self-trapped holes (a peroxide at charge +2) in amorphous Ga-Zn oxide (Ga:Zn = 1:2), on atoms within a few Å of a VBM O site, before relaxation bonded to Zn at 1.94 Å, Zn at 1.95 Å, Zn at 1.99 Å, Zn at 2.04 Å, E<sub>F</sub> = E<sub>CBM</sub>, against the pristine film | HSE06 (relaxed in HSE06) (remark: a learned potential made the glass; not checked against measurements, and a related check on crystals missed; one site in one model) | E<sub>f</sub> (q = +2) 4.71 eV | E<sub>f</sub> (q = +1) 2.38 eV
interstitial O near the SiO<sub>2</sub>/Si(110) interface, 3.2 Å into the amorphous SiO2 from interface 1, bonded to 2 Si at charge 0, bonded to 1 H + 1 Si at charge -2, Fermi level at the VBM of Si, against O2 molecules | HISS (remark: one site in one model; its rebonding leaves an atom further out short of a bond; not checked against measurements) | E<sub>f</sub> (q = -1) -0.26 eV
Ta(NH3)Cp(CO)4 adsorbed on N-terminated ε-TaN(10-11) | rev-vdW-DF2 (remark: this method missed its lab check) | reaction energy of formation from solid tantalum and the gases CH<sub>4</sub>, H<sub>2</sub>O, NH<sub>3</sub> and H<sub>2</sub> 8.62 eV
CH<sub>2</sub>OH adsorbed on CH<sub>2</sub>CHCH<sub>2</sub>-precovered Ir(211) with 1.8 CH<sub>2</sub>CHCH<sub>2</sub> per nm², slab area 1.09 × 10⁻¹⁴ cm² per cell | RPBE//rev-vdW-DF2 (remark: the same calculation in rev-vdW-DF2 missed its lab check on clean surfaces) | E<sub>form</sub> (ref. CH<sub>4</sub>(g), H<sub>2</sub>O(g), H<sub>2</sub>(g)) 1.31 eV
hafnium on the molybdenum site near the a-HfO<sub>2</sub>/1L-MoS<sub>2</sub> interface, 3.0 Å into the monolayer MoS2 from interface 2, at a site bonded to 6 S, Fermi level at the VBM of monolayer MoS2, against hcp Hf and bcc Mo | HSE06+D3(BJ) (remark: one site in one model; a broken-symmetry spin state; a hybrid's energy for a metal is a doubtful reference; not checked against measurements) | E<sub>f</sub> (q = 0) -0.54 eV
atomic O adsorbed on Si-terminated NiSi2(111) precovered with 15.6 Si per nm², 1.15 nm² cell | optB88-vdW//rev-vdW-DF2 (remark: the same calculation in rev-vdW-DF2 missed its lab check on clean surfaces) | ΔE<sub>f</sub> [H<sub>2</sub>O(g)/H<sub>2</sub>(g) reference] -0.86 eV | ΔE<sub>ads</sub> relative to the clean surface (positive = weaker adsorption) -0.63 eV
H-occupied O vacancy in amorphous Ga-Zn oxide with Ga:Zn = 5:1, site average, E<sub>F</sub> at the conduction-band edge, referenced to ½O<sub>2</sub> and ½H<sub>2</sub> | HSE06 (relaxed in HSE06) (remark: a learned potential made the glass; not checked against measurements; at some sites another trap is over 1 eV lower) | E<sub>f</sub> (q = -1) 4.24 eV
Rh(C2H4) adsorbed on Al/Rh-terminated RhAl(110) precovered with 4.0 Al(CH3) per nm², 1.01 nm² cell | r2SCAN+rVV10//rev-vdW-DF2 (remark: the same calculation in rev-vdW-DF2 missed its lab check on clean surfaces) | formation energy relative to Rh(s), CH<sub>4</sub>(g) and H<sub>2</sub>(g) 0.76 eV | ΔE<sub>ads</sub> relative to the clean surface (positive = weaker adsorption) -1.35 eV
CH2C adsorbed on Al-terminated NiAl(100) | RPBE//rev-vdW-DF2 (remark: the same calculation in rev-vdW-DF2 missed its lab check) | ΔE<sub>f</sub> [CH<sub>4</sub>(g)/H<sub>2</sub>(g) reference] 2.59 eV
Si-terminated Mo<sub>3</sub>Si(110) with 17.7 Si per nm² preadsorbed plus adsorbed atomic Mo, slab area 1.35 × 10⁻¹⁴ cm² per cell | r2SCAN+rVV10//rev-vdW-DF2 (remark: the same calculation in rev-vdW-DF2 missed its lab check on clean surfaces; the surface itself rearranges; an adsorbed state may be short-lived; the search may have missed a lower arrangement of the layer) | ΔE<sub>f</sub> (reference: Mo(s)) 0.47 eV | ΔE<sub>ads</sub> relative to the clean surface (positive = weaker adsorption) -0.79 eV
COOH adsorbed on Rh(211) precovered with 1.7 (MeCp) per nm², 1.78 nm² cell | RPBE//rev-vdW-DF2 (remark: the same calculation in rev-vdW-DF2 missed its lab check on clean surfaces; the layer has a lower arrangement that the search missed) | E<sub>form</sub> (ref. H<sub>2</sub>O(g), CH<sub>4</sub>(g), H<sub>2</sub>(g)) 1.48 eV
O_i near the SiO<sub>2</sub>/4H-SiC(11-20) interface, 1.0 Å deep in a-SiO<sub>2</sub> from interface 2, 2 Si bonded in charge state +2, 2 Si bonded in charge state -2, E<sub>F</sub> = VBM of 4H-SiC, O<sub>2</sub>-molecule chemical potential | HISS (remark: one site in one model; its rebonding leaves an atom further out short of a bond; not checked against measurements) | E<sub>f</sub> (q = -1) 2.46 eV | E<sub>f</sub> (q = -2) 4.74 eV
CH<sub>2</sub>CH<sub>2</sub>OH adsorbed on CO-precovered Ru(0001) with 9.8 CO per nm², slab area 1.02 × 10⁻¹⁴ cm² per cell | rev-vdW-DF2 (remark: this method missed its lab check on clean surfaces) | E<sub>form</sub> (ref. CH<sub>4</sub>(g), H<sub>2</sub>O(g), H<sub>2</sub>(g)) 1.12 eV | ΔE<sub>ads</sub> relative to the clean surface (positive = weaker adsorption) -0.07 eV
V_O near the interface of amorphous SiO<sub>2</sub> deposited on monolayer MoS<sub>2</sub>, depth 7.5 Å in a-SiO<sub>2</sub> from interface 1, 2-fold Si-coordinated site, E<sub>F</sub> = E<sub>V</sub>(1L-MoS<sub>2</sub>), O<sub>2</sub> molecule as reference | HISS (remark: one site in one model; not checked against measurements) | E<sub>f</sub> (q = +1) 7.32 eV | E<sub>f</sub> (q = 0) 6.10 eV
Cl_O defect in a-Ga-Zn-O (Ga/Zn = 1/1), O site originally coordinated by two Ga (1.85, 1.89 Å) and one Zn (1.97 Å), Fermi level at the CBM, referenced to ½Cl<sub>2</sub> and ½O<sub>2</sub> | HISS (remark: a learned potential made the glass; not checked against measurements; one site in one model) | E<sub>f</sub> (q = +1) 2.98 eV
CH<sub>2</sub>OH adsorbed on Mo(110) with an O precoverage of 8.0 nm⁻², slab area 1.12 × 10⁻¹⁴ cm² per cell | r2SCAN+rVV10//rev-vdW-DF2 (remark: the same calculation in rev-vdW-DF2 missed its lab check on clean surfaces) | E<sub>form</sub> (ref. CH<sub>4</sub>(g), H<sub>2</sub>O(g), H<sub>2</sub>(g)) 0.72 eV | ΔE<sub>ads</sub> relative to the clean surface (positive = weaker adsorption) 0.26 eV
interstitial H near the interface of SiO2 on relaxed Si0.75Ge0.25(001), 5.8 Å into the amorphous SiO2 from interface 2, bonded to 1 O at charge +1, bonded to 1 Si at charge -1, Fermi level at the VBM of Si0.75Ge0.25, against H2 molecules | HISS (remark: one site in one model; not checked against measurements) | E<sub>f</sub> (q = 0) 2.39 eV
H atom on Ni-terminated δ-Ni<sub>2</sub>Si(100) with axes b < a < c and a precoverage of 6.7 I atoms nm⁻², slab area 1.05 × 10⁻¹⁴ cm² per cell | optB88-vdW//rev-vdW-DF2 (remark: the same calculation in rev-vdW-DF2 missed its lab check on clean surfaces) | energy of formation from H<sub>2</sub>(g) -0.13 eV | ΔE<sub>ads</sub> relative to the clean surface (positive = weaker adsorption) 0.08 eV
Zr(CH<sub>3</sub>O)(CH<sub>3</sub>) adsorbed on Si-terminated ZrSi<sub>2</sub>(021) (c < a < b) | r2SCAN+rVV10//rev-vdW-DF2 (remark: the same calculation in rev-vdW-DF2 missed its lab check) | E<sub>f</sub> (vs. Zr(s), CH<sub>4</sub>(g), H<sub>2</sub>O(g), H<sub>2</sub>(g)) -1.03 eV
In_Hf defect near the interface between amorphous HfO<sub>2</sub> and the amorphous In<sub>2</sub>O<sub>3</sub> beneath it, a-HfO<sub>2</sub>, 5.4 Å from interface 1, 7-fold O-coordinated site, E<sub>F</sub> = VBM of a-In<sub>2</sub>O<sub>3</sub>, μ referenced to tetragonal In and hcp Hf | DFT (r2SCAN) (remark: one site in one model; not checked against measurements) | E<sub>f</sub> (q = -1) 7.95 eV
CH<sub>2</sub>CCHCHCHCHCC adsorbed on θ-CuAl<sub>2</sub>(101) (Al/Cu-terminated) | optB88-vdW//rev-vdW-DF2 (remark: the same calculation in rev-vdW-DF2 missed its lab check) | ΔE<sub>f</sub> [CH<sub>4</sub>(g)/H<sub>2</sub>(g) reference] 10.25 eV
nitrogen vacancy near the Si<sub>3</sub>N<sub>4</sub>/Si(111) interface, d = 2.4 Å into a-Si<sub>3</sub>N<sub>4</sub> from interface 1, 3 Si nearest neighbors, E<sub>F</sub> − E<sub>V</sub>(Si) = 0, N<sub>2</sub>-molecule chemical potential | HISS (remark: one site in one model; the defect moves or rebonds away from this site; not checked against measurements) | E<sub>f</sub> (q = -1) 4.60 eV
vacant O site near the interface of SiO<sub>2</sub> on both polar faces of Al<sub>0.25</sub>Ga<sub>0.75</sub>N, 2.7 Å into amorphous SiO<sub>2</sub> from interface 2 (N face, (000-1), of Al<sub>0.25</sub>Ga<sub>0.75</sub>N), site bonded to 2 Si, E<sub>F</sub> at the Al<sub>0.25</sub>Ga<sub>0.75</sub>N VBM, relative to O<sub>2</sub> molecules | hybrid DFT (HSE06) (remark: one site in one model; includes a wider rearrangement of the stack; not converged with the cell's size; not checked against measurements) | E<sub>f</sub> (q = +2) -1.22 eV
Al-terminated Al<sub>3</sub>Ta(110) with 17.2 Al per nm² preadsorbed plus adsorbed atomic H, slab area 1.4 × 10⁻¹⁴ cm² per cell | rev-vdW-DF2 (remark: this method missed its lab check on clean surfaces) | energy of formation from H<sub>2</sub>(g) 0.01 eV | ΔE<sub>ads</sub> relative to the clean surface (positive = weaker adsorption) -0.05 eV
one H trapped in an O vacancy in amorphous SnO<sub>2</sub>, site average, E<sub>F</sub> at the conduction-band edge, referenced to ½O<sub>2</sub> and ½H<sub>2</sub> | HSE06 (relaxed in HSE06) (remark: a learned potential made the glass; not checked against measurements) | E<sub>f</sub> (q = +1) 2.51 eV
SiHI2 adsorbed on Si-terminated IrSi(011) (axes b < a < c) precovered with 2.5 CH2CHCH2 per nm², slab area 1.57 × 10⁻¹⁴ cm² per cell | r2SCAN+rVV10//rev-vdW-DF2 (remark: the same calculation in rev-vdW-DF2 missed its lab check on clean surfaces; the layer rearranges into a higher form than its reference, and a lower one may exist) | E<sub>form</sub> (ref. HI(g), SiH<sub>4</sub>(g), H<sub>2</sub>(g)) -3.09 eV
F on O's site in amorphous InGaZnO4 (cooled at 270 K/ps), at an O site originally bonded to Ga at 1.90 Å, Ga at 2.04 Å, In at 2.12 Å, In at 2.30 Å, Fermi level at the conduction band minimum, against ½F2 and ½O2 | HISS (remark: a learned potential made the glass; not checked against measurements; one site in one model; includes a lasting rearrangement of the glass) | E<sub>f</sub> (q = +1) -0.72 eV
Ga on Al's site near the interface of amorphous Al2O3 on amorphous InGaZnO4, 4.9 Å into the amorphous Al2O3 from interface 2, at a site bonded to 5 O, Fermi level at the VBM of amorphous InGaZnO4, against α-Ga and fcc Al | HISS (remark: one site in one model; a hybrid's energy for a metal is a doubtful reference; not checked against measurements) | E<sub>f</sub> (q = 0) 3.13 eV
interstitial H near the interfaces of the ZrO<sub>2</sub>/SiO<sub>2</sub>/Si(001) structure, 2.4 Å into the amorphous ZrO2 from interface 2, the first interface of SiO2 with ZrO2, bonded to 1 O at charge +1, bonded to 2 Zr at charge -1, Fermi level at the VBM of Si, against H2 molecules | hybrid DFT (HSE06) (remark: one site in one model; the H stays a proton, with its electrons on the stack's own atoms; not checked against measurements) | E<sub>f</sub> (q = 0) 0.61 eV
Cl_O defect in a-Ga-Zn-O (Ga/Zn = 1/5), site average, E<sub>F</sub> at the conduction-band edge, referenced to ½Cl<sub>2</sub> and ½O<sub>2</sub> | DD-PBE0 (remark: a learned potential made the glass; not checked against measurements) | E<sub>f</sub> (q = +1) 2.15 eV
Cl_O defect in a-Ga-Zn-O (Ga/Zn = 2/1), site average, E<sub>F</sub> at the conduction-band edge, referenced to ½Cl<sub>2</sub> and ½O<sub>2</sub> | HSE06 (relaxed in HSE06) (remark: a learned potential made the glass; not checked against measurements; some of its traps are shallow in r2SCAN, and may ionise in a larger cell) | E<sub>f</sub> (q = -1) 2.88 eV
SiH3SiHSiH3 adsorbed on Ru/Si-terminated CsCl-type RuSi(110) precovered with 7.2 Cl per nm², 0.97 nm² cell | r2SCAN+rVV10//rev-vdW-DF2 (remark: the same calculation in rev-vdW-DF2 missed its lab check on clean surfaces; the surface itself rearranges; the layer rearranges into a higher form than its reference, and a lower one may exist; an adsorbate has partly split; an adsorbed state may be short-lived) | ΔE<sub>f</sub> [SiH<sub>4</sub>(g)/H<sub>2</sub>(g) reference] -1.70 eV